Calculated properties

DFT (r2SCAN) gives In2Al3NAs4 (Cm) a mean distance from the N site to its 4 nearest neighbours of 2.171 Å.